Simulation summary

[DFT-r2SCAN] Ag₂IrY₈ in C2/m, no. 12: elastic constant (C44) = 30.8 GPa, elastic constant (C55) = 13.3 GPa, elastic constant (C66) = 33.2 GPa, elastic constant (C15) = -5.1 GPa, elastic constant (C25) = 1.3 GPa, elastic constant (C35) = -5.4 GPa